We ran DFT-r2SCAN on an O atom (bonded to 3 Ga; to 4 Ga without the defect; 2.17 Å from the defect) at an O vacancy holding one H (charge +1; as H on metal; the missing O was bonded to 3 Ga and 1 Zn; nearest metals Ga at 2.1 Å, Zn at 2.2 Å, Ga at 2.4 Å, Ga at 2.5 Å and Ga at 3.1 Å) in low-density amorphous InGaZnO₄ (5.53 g/cm³) (remark: not checked against measurements; a learned potential made the glass; the structure isn't a minimum in HSE06; without the cell's charged background, about 0.2 eV higher per unit of positive charge; with the core hole its sign may differ) and found that its initial-state O 1s binding-energy shift (relative to its element's mean in the defect-free film) is 0.89 eV and its initial-state O 1s binding-energy shift (relative to the same atom without the defect) is 0.49 eV.